r2SCAN+rVV10 run on AlOF (Pmmn) finished: layer spacing in the crystal = 5.65 Å, shortest contact between layers = 2.85 Å
DFT (r2SCAN) run on CrB-type GaSc, (010) face, Sc termination above Ga finished: tensile surface stress averaged over directions = 0.8 N/m
r2SCAN+rVV10 run on AlCd₂AgTe₄ (I4̄2m), (001) face, a half layer of Cd termination above 2 Te finished: tensile surface stress averaged over directions = 0.2 N/m
DFT (r2SCAN) run on Zr2Ti2N3 (C2/m) finished: formation energy = -1.76 eV/atom
DFT (r2SCAN) run on MgCuP (Pnma), (100) surface, ending in Mg over Cu finished: tensile surface stress averaged over directions = -0.3 N/m
DFT (r2SCAN) run on Ti7SiN8 (Fm-3m), (311) surface, ending in 2 N (out of 3 N) over 4 Ti and, on the other side, ending in N over N (out of 3 N) and Ti3Si finished: mean surface energy = 2.06 J/m², mean tensile surface stress averaged over directions = -0.2 N/m
hybrid DFT (HSE06) run on fluorite-type CaF₂ (Fm3̄m), Al diffusing interstitially, charge state +3 (remark: 2 of the search's elastic bands or relaxations gave no result, which could hide a lower path) finished: migration barrier (in all three dimensions) = 1.88 eV
hybrid DFT (HSE06) run on In(SeO3)(OH) (P-1), H vacancy, site 2i at 0.16 0.24 0.39 finished: transition level above valence band (+2/+1) = 0.38 eV, transition level below conduction band (+2/+1) = 4.79 eV, transition level above valence band (+1/0) = 1.26 eV, transition level below conduction band (+1/0) = 3.91 eV, transition level above valence band (0/-1) = 2.07 eV, transition level below conduction band (0/-1) = 3.09 eV
DFT (r2SCAN) run on TiSi₀.₅B₀.₅ (Pnma), random mixed crystal finished: mixing energy = 94.7 meV/atom, interaction parameter = 0.757 eV per shared site, density = 4.40 g/cm³, volume above Vegard's law = 1.0 %
hybrid DFT (HSE06) run on LiB13C2 (Imma), P on C's site finished: transition level above valence band (+1/0) = 1.36 eV, transition level below conduction band (+1/0) = 2.03 eV, transition level above valence band (0/-1) = 1.55 eV, transition level below conduction band (0/-1) = 1.85 eV
r2SCAN+rVV10 with HSE06 band edges run on InSbS (C2/m), Sb vacancy finished: emission width at 300 K (electron capture at charge 0) = 0.25 eV
DFT (r2SCAN) run on HfSiO₄ (I4₁/amd), Hf monovacancy paired with a H interstitial defect (remark: v_Hf–H_i(-5) may not be converged) finished: transition level above valence band (-3/-5) = 5.86 eV
hybrid DFT (HSE06) run on o-HfO₂ (Pca2₁), F-for-O substitution paired with a Sc-for-Hf substitution finished: net spin moment (charge +1) = 1 μB, net spin moment (charge 0) = 0 μB, net spin moment (charge -2) = 0 μB
r2SCAN+rVV10 run on TbTe₃ (Cmcm), (010) face, 2 Te termination above Tb finished: work function = 4.98 eV
DFT (r2SCAN) run on wurtzite AlN (P6₃mc), Mg-for-Al substitution paired with a S-for-N substitution finished: lowest energy found relative to the nearest pair (charge 0, 3.08 Å apart) = 0.05 eV, lowest energy found relative to the nearest pair (charge 0, 3.64 Å apart) = 0.24 eV, lowest energy found relative to the nearest pair (charge 0, 4.37 Å apart) = 0.33 eV
r2SCAN+rVV10 with HSE06 band edges run on CdMgTe₂ (R3m), Cd monovacancy, in the growth limit that most favours this defect (remark: further charges may be stable) finished: formation energy with Fermi level in mid gap = 1.34 eV